Simulation summary

| Crystal | Space group | System | Functional | Remark | Result |
|---|---|---|---|---|---|
| amorphous InGaZnO_x (In/Ga/Zn molar ratio 1/4/1) | - | Ga atom (neighbours O at 1.81, 1.83 and 1.88 Å; nearest metal Zn at 2.96 Å; 2.09 Å from the defect) with the most spin in its sphere at interstitial H (charge 0; as a hydroxyl; nearest metals Ga at 2.1 Å, Ga at 2.4 Å, Zn at 2.4 Å, Ga at 2.6 Å and Ga at 3.3 Å) | LAK on r2SCAN geometries | not checked against measurements; a learned potential made the glass; it may ionize in a larger cell; the isotropic part lacks core polarization; this form is never the stable one in HSE06 | a$_{iso}$ for ⁶⁹Ga 2180 MHz; smallest-magnitude principal value of the ⁶⁹Ga hyperfine tensor 2098 MHz; principal ⁶⁹Ga hyperfine coupling constant of intermediate magnitude 2101 MHz; largest-magnitude principal value of the ⁶⁹Ga hyperfine tensor 2340 MHz |
| monoclinic HfO2 | P21/c | interstitial Mo, net spin 1 μB at charge -3 and 0 μB at charge -4 | DFT-r2SCAN | one charge is never the lowest (negative U); one charge would lose its carrier to a band; from an extrapolated curve; such barriers missed their lab check, and real ones can be far lower | nonradiative electron capture barrier in the Marcus approximation, charge state -3 before capture 0.36 eV |
| InGaZnO$_{4}$ (amorphous, low density, 5.53 g/cm³) | - | Zn atom (bonded to 4 O at 1.93 to 2.00 Å), non-defective cell, melt-quench realization 1 | LAK on r2SCAN geometries | such values missed their lab check; a learned potential made the glass | ⁶⁷Zn NMR quadrupolar coupling parameter C_Q -15.9 MHz |
| gas-phase reaction [Hf(SiH3)4]2 → 2 Hf(SiH3)4 | - | - | ωB97M(2)//PBE0-D3(BJ) | not checked against measurements | reaction enthalpy for dissociation at 298 K 532.8 kJ mol⁻¹ |
| unsupported (110) slab of rutile TiO$_{2}$ (space group P42/mnm) containing 4 cation layers | - | 2×1 supercell, 4 H$_{2}$O adsorbed on each surface per 38 Å² cell | r2SCAN+rVV10 | not checked against measurements; some molecules are loosely bound and turn easily; sensitive to the arrangement of H | size of the vacuum-level shift from one face to the other 0.00 eV; change in ionization potential relative to the bare film (from the bulk VBM, averaged over both surfaces) -1.03 eV |
| substitutional Ta_Hf defect at the (010) 180° domain wall of Pca2_1 HfO$_{2}$ | - | tetragonal order reversed and polar layers in registry across the DW (local Pbca structure), defect charge +1, site (0, 0, 0) of the nonpolar reference cell, 1 defect/53 Å² of DW, DW propagation by O displacement across the cation plane | HSE06 on r2SCAN+rVV10 geometries | not checked against measurements; uncorrected for its images' field, which can attract the wall | E$_{b}$ (wall step through the defect, easier direction) 1.016 eV; energy barrier for the DW to step through the point defect, hard direction of motion 1.024 eV; overall barrier to wall passage through the defect, lower-barrier direction 1.075 eV; overall energy barrier for the domain wall to pass the defect, harder direction 1.075 eV |
| C5H5 overlayer on Si-terminated Mo$_{3}$Si(110) | - | 1.35 nm² of surface per periodic cell | rev-vdW-DF2 | not checked against measurements | mean reaction energy per adsorbate for forming the adlayer from CH$_{4}$(g) and H$_{2}$(g), at 0.7 nm⁻² 5.17 eV; mean reaction energy per adsorbate for forming the adlayer from CH$_{4}$(g) and H$_{2}$(g), at 1.5 nm⁻² 5.18 eV; mean reaction energy per adsorbate for forming the adlayer from CH$_{4}$(g) and H$_{2}$(g), at 2.2 nm⁻² 5.21 eV; mean reaction energy per adsorbate for forming the adlayer from CH$_{4}$(g) and H$_{2}$(g), at 3.0 nm⁻² 5.23 eV; mean reaction energy per adsorbate for forming the adlayer from CH$_{4}$(g) and H$_{2}$(g), at 3.7 nm⁻² 5.50 eV; mean reaction energy per adsorbate for forming the adlayer from CH$_{4}$(g) and H$_{2}$(g), at 4.4 nm⁻² 5.69 eV |
| hydrogenated amorphous silicon carbon nitride (SiCN:H) with 39 at.% H (model composition Si$_{36}$N$_{22}$C$_{28}$H$_{54}$) | - | reaction Si-N + H2S → Si-SH + H-N of one molecule with one Si-N bond, for cleavage of one typical 1.81 Å bond between the Si under attack (bound to 1 H, 1 N, 2 C) and the departing N (bound to 3 Si, at 109° and 123° to that bond) | r2SCAN+rVV10 | this method missed its lab check on reaction energies; the glass is a bond-switching model; includes a lasting rearrangement of the glass | ΔE$_{r}$ with respect to the isolated gas molecule and the empty glass host (exothermic if < 0) 0.22 eV |
| (101)-oriented SiO$_{2}$ in the alpha-cristobalite phase with 4.9 surface F atoms per nm² | - | etch step (*O)3SiF + HF(g) + HF(g) → (*O)2SiF2 + *OH + HF(g) (HF breaking the Si-O back bond, with a second HF as the proton's relay), computational cell spanning 1.63 nm² in the surface plane | r2SCAN+rVV10 | - | Si-F distance at the transition state (a bond that the reaction forms) 1.85 Å; F-H distance at the transition state (a bond that the reaction forms) 1.10 Å; O-H distance at the transition state (a bond that the reaction forms) 1.16 Å; F-H distance at the transition state (a bond that the reaction breaks, shorter of two) 1.19 Å; F-H distance at the transition state (a bond that the reaction breaks, longer of two) 1.19 Å; scissile Si–O bond length in the transition structure 1.75 Å |
| the product complex of the gas-phase silylation Cu(Me-amd) + Si2H6 → Cu(SiH3) + SiH3N(C(CH3)(NCH3))(CH3) | - | singlet; Me-amd: N,N'-dimethylacetamidinate | ωB97X-D3(BJ) | - | Si-N bond distance (bond that forms during the reaction) 1.77 Å; Si–N Mayer BO (bond made in the reaction) 0.97 |
| gas-phase dissociative ionization e⁻ + AlMe(NH2) → Al(NH2) + CH3⁺ + 2 e⁻ | - | - | r2SCAN-D4//ωB97X-D3(BJ) | not checked against measurements | thermochemical threshold at 0 K 11.93 eV |
| adsorbate-free Ge(100) with buckled Ge-Ge dimers in a p(2×2) arrangement | - | C atom (in C3H8N; bonded to 3 H and N) of the adsorbed product of the step Hf(NEtMe)4 → Hf(NEtMe)3* + NEtMe*, coverage = 0.78/nm2 | PBEsol ΔSCF on r2SCAN+rVV10 geometries | its lab check passed, but had no case like this; the product may have lower forms | E$_{B}$(C 1s) (adsorbate-free surface E$_{vac}$ = 0, calibrated to one experimental line) 290.06 eV |